Calculated properties

[DFT-r2SCAN] monoclinic hafnium(IV) oxide, Se_O, O sublattice position coordinated by 4 Hf atoms, mean separation 2.20 Å, total spin magnetization 0 μB (charge state +6), 1 μB (charge state +5), metastable state of the +6 defect (remark: it has rearranged away from the named sites; one charge is never the lowest (negative U); an unsure charge correction; one vibration describes it poorly; one charge would lose its carrier to a band; the host also self-traps holes; such barriers missed their lab check, and real ones can be far lower): height of the crossing point above the initial-state minimum in the configuration coordinate diagram, hole capture at q = +5 = 0.86 eV
[HISS] elemental silicon, Sc_Si, total spin moment of 0 μB in the +1 charge state and 1 μB in the 0 charge state, with a metastable structure in the +1 charge state (remark: such barriers missed their lab check, and real ones can be far lower): height of the crossing point above the initial-state minimum in the configuration coordinate diagram, hole capture at q = 0 = 0.05 eV
[DFT-r2SCAN] gallium mononitride, F_N, spin magnetic moments of 0 and 1 μB in charge states +2 and +1, respectively (remark: one charge is never the lowest (negative U); one vibration describes it poorly; such barriers missed their lab check, and real ones can be far lower): height of the crossing point above the initial-state minimum in the configuration coordinate diagram, hole capture at q = +1 = 0.32 eV
[DD-r2SCAN] β-trisilicon tetranitride, Ge_Si, spin magnetic moments of 1 and 0 μB in charge states -1 and -2, respectively (remark: one charge is never the lowest (negative U); it has rearranged away from the named sites; one vibration describes it poorly; such barriers missed their lab check, and real ones can be far lower): classical e⁻ capture barrier (CCD curve crossing, q_initial = -1) = 0.17 eV, nonradiative electron capture barrier in the Marcus approximation, charge state -1 before capture = 0.00 eV, Marcus activation energy for hole capture by the defect in charge state -2 = 0.47 eV